{"compound": "amorphous InGaZnO4", "system": "O atom (bonded to 2 In, 1 Ga and 1 Zn; 2.76 Å from the defect) at interstitial H (charge -1; as H on metal; nearest metals Ga at 1.6 Å, Zn at 1.7 Å, In at 2.9 Å, Zn at 3.0 Å and Zn at 3.5 Å)", "method": "DFT (r2SCAN)", "remark": "such values missed their lab check; a learned potential made the glass; usually not the lowest form at this charge; includes a lasting rearrangement of the glass; the sign means little, as η is near 1", "quadrupole coupling C_Q of ¹⁷O [MHz]": 2.76, "field-gradient asymmetry η": 0.98}